Simulation summary

TlI7 (P4/mbm) by r2SCAN+rVV10 -> net spin moment 0.00 μ_B/atom
BaZnIn (P6_3/mmc) by DFT-r2SCAN -> theoretical E_gap 0.00 eV
RaBaTe2 (P4/mmm) by HSEsol -> theoretical E_gap 1.51 eV
W3Se4Br4 (P3m1) by DFT-HSE06 -> theoretical E_gap 1.54 eV
NaTl2LuF6 (C2/m), gap: HSE06, wavelength: 589, thickness: 500 by r2SCAN with independent particles and HSE06's gap, where absorption reaches 1 per μm -> absorption onset (α = 1 μm⁻¹) 5.57 eV
RbBr5 (P4bm) by r2SCAN+rVV10 -> net spin moment 0.00 μ_B/atom
CoF4 (C2/c) by r2SCAN+U -> net spin moment 0.00 μ_B/atom
Ti3O2 (Amm2) by DFT-r2SCAN -> average volume per atom 11.8 Å3/atom